First-principles data

Crystal; Symmetry; Theory; Highest infrared-active longitudinal optical mode frequency [cm⁻¹]
La4Zr3O12; P-1; r2SCAN; 678
Zn2GaCr3Se8; R-3m; r2SCAN and PBEsol+U; 296
Na2Mg(SO4)2·4H2O; P2_1/c; r2SCAN; 3542
A-site-ordered perovskite PrCu3Fe4O12; -; r2SCAN+U and HSE06; 645
K3SbSe4; R3c; r2SCAN and r2SCAN+rVV10; 261
Gd4Zr3O12; P-1; PBEsol; 687
BaZr3O4F6; Fm-3m; r2SCAN; 659
Sr2GeSe2S2; Ama2; r2SCAN and r2SCAN+rVV10; 392
Na2UTeO7; Ama2; r2SCAN; 852
CaGe2O5; Pbam; r2SCAN; 789
MgPdPt2O6; Cmmm; r2SCAN; 737
CaCN2; R-3m; r2SCAN; 2221
β-AgVO3; Cm; r2SCAN; 919
BaSrZnN2; I4mm; r2SCAN; 761
RbVOF3; Pbam; r2SCAN+U and HSE06; 1063
RbCaF3; Pm-3m; r2SCAN; 501
Ba3Mo2O9; R-3c; r2SCAN; 843
Na3Co(CO3)2Cl; Fd-3; r2SCAN+U and HSE06; 1512
Gd6CoCl10; P-1; r2SCAN+rVV10 and HSE06; 273
NaNd2RuO6; P21/c; r2SCAN and HSE06; 694
CsXeF7; P2_13; r2SCAN; 568
NaErP2S6; P-1; r2SCAN; 639
Sr2ZnGe2O7; P-42_1m; r2SCAN; 863
SrSiAs2; I-42d; r2SCAN and r2SCAN+rVV10; 429
Ba3SrCa2W2O12; P1; r2SCAN; 827
DyCrTeO6; P-31c; r2SCAN+U and HSE06; 748
CaAl2Si2-type BaMg2As2; P-3m1; r2SCAN and r2SCAN+rVV10; 305
Lu3AlO6; Cmc2_1; r2SCAN; 808
BaNi2Sn2O7; I4/mmm; r2SCAN+U and HSE06; 778
Cs2KMnF6; I4/mmm; r2SCAN+U and HSE06; 597
Sr2Mn2O5; Pbam; r2SCAN+U and HSE06; 768
ScCrN2; R-3m; r2SCAN and HSE06; 718